DFT results

## amorphous In-Ga-Zn oxide (In:Ga:Zn = 5:1:6), O atom (bonded to 2 In and 2 Zn at 1.99 to 2.36 Å), defect-free, quenched sample 4
HSE06 on r2SCAN geometries results
remark: such values missed their lab check; a learned potential made the glass
quadrupole coupling C_Q of ¹⁷O: 3.33 MHz

## cubic SrTiO3 (Pm-3m), interstitial Ta, with the pure elements as reservoirs
HSE06 results
remark: a lower state may be missing; an unsure finite-size correction; a hybrid suits this metal reservoir poorly; not checked against measurements
formation energy with Fermi level in mid gap: -1.77 eV
most stable charge with Fermi level in mid gap: 5 e
formation energy with Fermi level at valence band top (charge +5): -10.09 eV